{"compound": "extra H₂O molecule, whole or dissociated into two OH groups, in amorphous In-Ga oxide (In:Ga = 1:5)", "system": "Fermi level at the conduction band minimum, versus a gas-phase water molecule", "method": "HISS", "remark": "a learned potential made the glass; not checked against measurements, and a related check on crystals missed; without dispersion", "standard deviation over sites beside voids of the formation energy, charge 0, as two hydroxyls [eV]": 0.30, "standard deviation over sites beside voids of the formation energy, charge 0, intact molecule [eV]": 0.23}
{"compound": "intact N2 molecule in the interstitial space of amorphous In–Ga–Zn oxide (In/Ga/Zn = 1/1/4)", "system": "EF = E_CBM, with respect to N2(g)", "method": "HSE06 (relaxed in HSE06)", "remark": "a learned potential made the glass; not checked against measurements; without dispersion", "standard deviation of the formation energy across sites adjacent to voids in charge state 0 [eV]": 0.30}
{"compound": "molecular O2 at an interstitial site in a-Ga-Zn-O (Ga:Zn atomic ratio 2:1)", "system": "EF = E_CBM, with respect to O2(g)", "method": "HISS", "remark": "a learned potential made the glass; not checked against measurements, and a related check on crystals missed; without dispersion", "standard deviation of the formation energy across sites adjacent to voids in charge state 0 [eV]": 0.39, "standard deviation of the formation energy across sites adjacent to voids in charge state -1 [eV]": 0.30, "standard deviation of the formation energy across sites adjacent to voids in charge state -2 [eV]": 0.47}